When In on N's site in Nb2N [P-31m] (the lowest of the inequivalent sites, rich limits set by the pure elements or spontaneous vacancies, ignoring other compounds) is calculated with RPBE on r2SCAN geometries (remark: not checked against measurements), the dissolution energy of In from bulk In (Nb-rich) is 6.36 eV and the dissolution energy of In from bulk In (N-rich) is 8.79 eV.
We ran optB86b-vdW on r2SCAN geometries on a magnesium-for-molybdenum substitution in molybdenum monocarbide (MoC) [P-6m2] (rich limits set by the pure elements or spontaneous vacancies, ignoring other compounds) (remark: not checked against measurements) and found that its dissolution energy of Mg from bulk Mg (Mo-rich) is 3.51 eV and its dissolution energy of Mg from bulk Mg (C-rich) is 3.06 eV.
We ran PBEsol on r2SCAN geometries on interstitial Ag in VN [P-6m2] (remark: not checked against measurements; it pushes an atom of V off its site) and found that its dissolution energy of Ag, referenced to bulk Ag is 15.16 eV.
When Ag on Al's site in Al [Fm-3m] is calculated with RPBE on r2SCAN geometries (remark: not checked against measurements), the dissolution energy of Ag, referenced to bulk Ag is 0.05 eV.
When a calcium-for-rhodium substitution in rhodium aluminide (RhAl) [Pm-3m] (rich limits set by the pure elements or spontaneous vacancies, ignoring other compounds) is calculated with r2SCAN (remark: not checked against measurements; may not be converged with the cell's size), the dissolution energy of Ca from bulk Ca (Rh-rich) is 4.15 eV and the dissolution energy of Ca from bulk Ca (Al-rich) is 2.37 eV.
When Sb on N's site in Ta5N6 [P63/mcm] is calculated with optB86b-vdW on r2SCAN geometries (remark: not checked against measurements), the E_sol(Sb) vs. bulk Sb and N2 is 7.14 eV.
When a cadmium-for-aluminum substitution in ScAl [Pm-3m] (rich limits set by the pure elements or spontaneous vacancies, ignoring other compounds) is calculated with r2SCAN (remark: not checked against measurements), the dissolution energy of Cd from bulk Cd (Sc-rich) is -0.65 eV and the dissolution energy of Cd from bulk Cd (Al-rich) is 0.33 eV.
When an iridium-for-nitrogen substitution in Ta4N5 [I4/m] (the lowest of the inequivalent sites) is calculated with r2SCAN (remark: not checked against measurements), the E_sol(Ir) vs. bulk Ir and N2 is 4.19 eV.
We ran HSE06 on r2SCAN geometries on an extra In atom in amorphous La2Si2O7 (charge 0, mean over cells' lowest sites) (remark: not checked against measurements; a learned potential made the glass) and found that its solution energy (atomic In reference) is 0.18 eV.
We ran r2SCAN on a single interstitial Ge atom in a-Ti38B25N37 (relaxed from the largest voids, mean over sites) (remark: not checked against measurements; a learned potential made the glass) and found that its heat of solution relative to bulk Ge is 1.98 eV.
When a magnesium-for-tungsten substitution in tungsten mononitride (WN) [Pm-3m] (rich limits set by the pure elements or spontaneous vacancies, ignoring other compounds) is calculated with optB86b-vdW on r2SCAN geometries (remark: not checked against measurements), the dissolution energy of Mg from bulk Mg (W-rich) is 1.19 eV and the dissolution energy of Mg from bulk Mg (N-rich) is 0.10 eV.
When a manganese-for-niobium substitution in Nb4N3 [I4/mmm] (the lowest of the inequivalent sites, rich limits set by the pure elements or spontaneous vacancies, ignoring other compounds) is calculated with r2SCAN (remark: not checked against measurements), the dissolution energy of Mn from bulk Mn (Nb-rich) is 1.13 eV and the dissolution energy of Mn from bulk Mn (N-rich) is -0.50 eV.